First-principles data

At the DFT (r2SCAN) level, diffusion of P through the fcc Rh lattice (remark: this method missed its lab check) shows an activation energy for migration of the P–vacancy pair on Rh sites of 0.74 eV and a migration barrier of the P interstitial or interstitialcy of 2.13 eV.